First-principles data

TiWMoC2 (R3m) | DFT-PBEsol | computed energy band gap 0.00 eV
A15 SnV3 (Pm-3n, No. 223) | MACE-MPA-0 (machine-learned potential) (remark: without LO-TO splitting) | highest optical phonon frequency at Γ 201 cm⁻¹
AlSc2N3 (P-3m1, No. 164) | DFT-PBEsol | bulk modulus 226 GPa
perovskite-type Rh3ScB | DFT (r2SCAN) | DOS within ~0.2 eV of EF 0.620 states/eV per atom
In2Ga (Fm-3m, No. 225) | PET-OMat-S (machine-learned potential) | volume per atom 27.1 Å^3/atom
Cr3Si-type OsNb3 | revPBE | formation energy from the elements -0.27 eV/atom
CsCl-type RuSi | DFT-PBEsol | lattice constant a 2.911 Å | crystal density 8.698 g/cm3 | nearest-neighbor distance averaged over all atoms 2.521 Å | avg. distance from Ru to its 8 NNs 2.521 Å; vs lab value: a = 2.9 Å (α, CsCl type), density 8.5 g/cm³ (β, B2)
W2TiN3 (P-6m2, No. 187) | DFT-PBEsol | formation energy from the elements -0.89 eV/atom